Calculations on a Zn atom (with a share of the trapped electrons; neighbours O at 1.95 and 2.18 Å; H at 1.97 Å; nearest metal In at 2.61 Å; 1.47 Å from the defect) at an O vacancy holding one H (charge -1; as H on metal; the missing O was bonded to 1 In, 1 Ga and 1 Zn; nearest metals Zn at 1.5 Å, Ga at 1.9 Å, In at 2.2 Å, Zn at 2.7 Å and In at 3.1 Å) in underdense amorphous InGaZnO4 of density 5.24 g/cm³ with HSE06 on r2SCAN geometries (remark: such values missed their lab check; a learned potential made the glass; metals trap two of the electrons, and in HSE06 such forms are almost never as stable as charge +1) yield a C_Q(⁶⁷Zn) of -29.9 MHz and an electric-field-gradient (EFG) asymmetry η of 0.59.

Calculations on a Zn atom (bonded to 4 O; 3.56 Å from the defect) at interstitial H (charge -1; as H on metal; nearest metals Zn at 1.6 Å, Zn at 1.8 Å, Zn at 1.8 Å, Zn at 2.5 Å and Zn at 3.3 Å) in a-In-Zn-O (cation ratio In:Zn = 1:3) with LAK on r2SCAN geometries (remark: such values missed their lab check; a learned potential made the glass; usually not the lowest form at this charge) yield a C_Q(⁶⁷Zn) of -14.3 MHz.

With DFT-r2SCAN, we obtain for a Zn atom (bonded to 5 O at 1.91 to 2.19 Å) in a-In–Ga–Zn–O with cation ratio In:Ga:Zn = 1:1:4 (non-defective cell, melt-quench realization 3) (remark: such values missed their lab check; a learned potential made the glass) a C_Q(⁶⁷Zn) of -15.8 MHz and an electric-field-gradient (EFG) asymmetry η of 0.51.